DFT results

TiSi₂C₃ (P6₃mc), under uniaxial strain of +1% in the [0001] direction
functional: SOGGA11
energy relative to the unstrained structure: 1.339 meV atom⁻¹
applied uniaxial stress (σ > 0 for tension): 3.893 GPa

Bi₂GeS (I-42d)
functional: r2SCAN
theoretical density: 6.319 g/cm^3
mean nearest-neighbor separation: 2.806 angstrom
length of lattice vector a: 6.151 angstrom
c: 14.52 angstrom
Bi-site bond length averaged over the 4 nearest neighbours: 2.834 angstrom